DFT results

We ran DFT-r2SCAN on MgSnAsP (space group I212121) and found that its cell volume per atom is 26.3 Å³/atom.

When Al on Si's site in tetragonal SiS2 (space group I-42d) is calculated with r2SCAN, against HSE06's band edges, the acceptor level above the VBM is 0.93 eV and the energy separation between the deepest defect level and the nearest band edge is 0.93 eV.

When cubic Hf6NZn6 (space group #227) is calculated with DFT-r2SCAN, the D_calc is 11.64 g/cc, the E_hull (compound itself excluded from the hull) is -6 meV per atom, the cohesive energy is 4.54 eV/atom and the D(E_F) is 0.80 per eV per atom.

We ran DFT-r2SCAN on α-CoSn3 and found that its enthalpy of formation is 0.09 eV/atom.

When rhombohedral ordered Mg0.5Cd0.5SnS3O12 (space group #146) is calculated with r2SCANh, the cell volume per atom is 13.7 Å³/atom.

When the (0 2 1) face of orthorhombic BFe2Ni (space group #62) is calculated with DFT-r2SCAN, the E_vac − E_F is 4.65 eV.

When rhombohedral N3Y4 (space group #166) is calculated with r2SCAN+rVV10, the D_calc is 5.48 g/cc, the E_hull (compound itself excluded from the hull) is 20 meV per atom, the cohesive energy is 6.26 eV/atom and the D(E_F) is 0.22 per eV per atom.

When tetragonal BeO4S (space group #82) is calculated with DFT-HSE06, the theoretical energy band gap is 9.10 eV.

When tetragonal GeHg2Te4 (space group #82) is calculated with DFT-r2SCAN, the cell volume per atom is 33.6 Å³/atom.

We ran DFT-r2SCAN on the (0001) face of trigonal CIn2Ti2 (space group #164) and found that its E_vac − E_F is 4.14 eV.

We ran DFT-HSE06 on beta-AgGaO2 and found that its theoretical lowest direct bandgap is 1.94 eV. Experimentally, it has a band gap of 2.1 eV (β).

When Mg7ZnGa16Si8As32 (space group I-42m) is calculated with r2SCANh, the magnetic moment per atom is 0.00 μB/atom.

We ran DD-RSH-CAM with spin-orbit coupling on ZnGaSbTe (space group Pmn21) and found that its theoretical energy band gap is 1.42 eV.

We ran r2SCAN's harmonic phonons on α-Al2O3 and found that its fixed-lattice zero-point renormalisation (ZPR) of the bandgap using r2SCAN phonons is -719 meV and its band gap renormalization at 300 K (fixed lattice, r2SCAN phonons) is -787 meV.

We ran DFT-PBEsol on orthorhombic SiY2 (space group #63) and found that its cell volume per atom is 24.9 Å³/atom.

We ran the study of a defect (r2SCAN+rVV10, against HSE06's band edges) on a Sn-for-Te substitution (Sn_Te) in tetragonal BeHgTe2 (space group #122) and found that its defect formation enthalpy at mid-gap E_F under the growth conditions most favourable to the defect is 2.06 eV.

When the (0 0 1) face of monoclinic C3Ta2Tb2 (space group #12) is calculated with DFT-r2SCAN (remark: on the C side of (001), N next to Tb, H to C), the energy of dissociatively adsorbed NH3 with adjacent fragments, using the r²SCAN functional is -1.79 eV.

When the (1 0 1) face of orthorhombic CoGeTb (space group #62) is calculated with DFT-r2SCAN (remark: on (101), O next to Tb, H to Co and Tb), the H2O dissociation barrier relative to the adsorbed molecule at the r2SCAN level is 0.08 eV.

When triclinic CrF48Ga8Ta7 (space group #1) is calculated with DFT-r2SCAN, the rigidity modulus is 8 GPa and the Young's modulus is 19 GPa.

When an isolated Pt solute atom in D03 Ta3W is calculated with DFT-PBEsol, the solution energy of Pt relative to its pure element is -1.82 eV, the ΔH_sol(Pt) at saturation is 0.01 eV and the volume change per Pt solute atom is -1.8 Å³.

When trigonal BaLa4O15Ti4 (space group #158) is calculated with DFT-r2SCAN, the B_0 is 152 GPa.

When hexagonal Al6Pt4Sm (space group #187) is calculated with DFT-r2SCAN, the enthalpy of formation is -1.11 eV/atom.

We ran r2SCAN+rVV10 on tetragonal Ag3Se4Si (space group #121) and found that its magnetic moment per atom is 0.00 μB/atom.

When trigonal Bi2S5Sn2 (space group #164) is calculated with DFT-HSE06, the theoretical lowest direct bandgap is 0.72 eV.